Calculated properties

Si0.5Ge0.5(100), with OH on each dimer's Si and H on its Ge, on alternate sides of the row, after replacing 2.4 OH per nm² by Cl, 1.23 nm² supercell by r²SCAN+rVV10 (remark: from a provisional projection; one random arrangement of the alloy) -> mean Cl-Si ICOHP for added Cl bonded to 1 Si -6.98 eV, avg. Cl-Si bond order from ICOBI, added Cl on 1 Si 0.88